DFT results

[r2SCAN] Th-Co compound Th5Co2 (space group C2/c, monoclinic): modulus of elasticity in shear = 28 GPa, Young's modulus of elasticity = 73 GPa
[r2SCAN+rVV10] BiGaTe2 (bismuth gallium telluride) (space group R-3m, rhombohedral): calculated density = 7.32 g/cm³, E_compound − E_competing phases = 111 meV atom⁻¹, atomisation energy per atom = 2.86 eV/atom
[G0W0 with spin-orbit coupling] W3MoSe8 (space group P-6m2): computed band-gap energy = 1.3 eV
[r2SCAN] PtGe2 (platinum germanide) (space group Pnnm, orthorhombic), Ni as a dilute alloying solute: solution enthalpy ΔH_sol of nickel = -0.21 eV, nickel solution energy E_sol at saturation = 0.32 eV, Ni-induced volume change per dopant atom = -6.1 Å3, E_bind(Ni–vac) = 0.04 eV